First-principles data

Formula, System, Theory, Remark, Initial-state Ga 1s binding-energy shift (relative to its element's mean in the defect-free film) [eV], Initial-state Ga 1s binding-energy shift (relative to the same atom without the defect) [eV]
Ga-Zn-O in the amorphous phase (Ga:Zn at. ratio 2:1), "Ga atom (bonded to 4 O; 3.14 Å from the defect) at interstitial H (charge +1; as a hydroxyl; nearest metals Ga at 2.4 Å, Zn at 2.5 Å, Zn at 2.6 Å, Ga at 2.8 Å and Ga at 3.1 Å)", r2SCAN, "not checked against measurements; a learned potential made the glass; without the cell's charged background, about 0.2 eV higher per unit of positive charge; with the core hole its sign may differ", 0.47, 0.17
Ga-Zn-O in the amorphous phase (Ga:Zn at. ratio 5:1), "Ga atom (bonded to 4 O; 3.72 Å from the defect) at interstitial H (charge +1; as a hydroxyl; nearest metals Ga at 2.4 Å, Ga at 2.5 Å, Ga at 2.5 Å, Zn at 3.0 Å and Ga at 3.1 Å)", r2SCAN, "not checked against measurements; a learned potential made the glass; without the cell's charged background, about 0.2 eV higher per unit of positive charge; with the core hole its sign may differ", 0.17, 0.07
amorphous In-Ga oxide (In:Ga = 1:5), "Ga atom (bonded to 5 O; 2.35 Å from the defect) at interstitial H (charge -1; as H on metal; nearest metals Ga at 1.6 Å, Ga at 2.3 Å, Ga at 2.4 Å, Ga at 2.8 Å and Ga at 3.0 Å)", r2SCAN, "not checked against measurements; a learned potential made the glass; usually not the lowest form at this charge; without the cell's charged background, about 0.2 eV higher per unit of positive charge; with the core hole its sign may differ", -0.34, 0.11
amorphous In-Ga-Zn oxide (In:Ga:Zn = 2:3:1), "Ga atom (bonded to 5 O; 2.82 Å from the defect) at interstitial H (charge +1; as a hydroxyl; nearest metals Ga at 2.4 Å, Ga at 2.6 Å, In at 2.7 Å, Ga at 2.8 Å and Ga at 3.0 Å)", r2SCAN, "not checked against measurements; a learned potential made the glass; without the cell's charged background, about 0.2 eV higher per unit of positive charge; with the core hole its sign may differ", 0.37, 0.02
a-In–Ga–Zn–O with cation ratio In:Ga:Zn = 1:4:1, "Ga atom (bonded to 4 O; 3.20 Å from the defect) at an O vacancy holding one H (charge +1; as H on metal; the missing O was bonded to 1 In and 2 Ga; nearest metals Ga at 2.1 Å, In at 2.5 Å, Ga at 2.6 Å, Ga at 3.2 Å and Ga at 3.4 Å)", r2SCAN, "not checked against measurements; a learned potential made the glass; without the cell's charged background, about 0.2 eV higher per unit of positive charge; with the core hole its sign may differ", 0.24, 0.18
In-Ga-O in the amorphous phase (In:Ga at. ratio 1:1), "Ga atom (bonded to 5 O; to 4 O without the defect; 3.60 Å from the defect) at an O vacancy holding one H (charge -1; as H on metal; the missing O was bonded to 3 In and 1 Ga; nearest metals Ga at 1.5 Å, In at 2.4 Å, In at 2.4 Å, In at 2.5 Å and Ga at 3.6 Å)", r2SCAN, "not checked against measurements; a learned potential made the glass; it may ionize in a larger cell; metals trap two of the electrons, and in HSE06 such forms are almost never as stable as charge +1; without the cell's charged background, about 0.2 eV higher per unit of positive charge; with the core hole its sign may differ", 0.11, -0.36
a-Ga2O3, "Ga atom (bonded to 4 O; 3.30 Å from the defect) at interstitial H (charge +1; as a hydroxyl; nearest metals Ga at 2.4 Å, Ga at 2.7 Å, Ga at 3.1 Å, Ga at 3.3 Å and Ga at 3.3 Å)", r2SCAN, "not checked against measurements; a learned potential made the glass; without the cell's charged background, about 0.2 eV higher per unit of positive charge; with the core hole its sign may differ", 0.02, 0.00